Simulation summary

LaMg₆Sn₂ (space group No. 123) by DFT (r2SCAN) => states at Fermi level with spin-orbit coupling 0.35 per eV per atom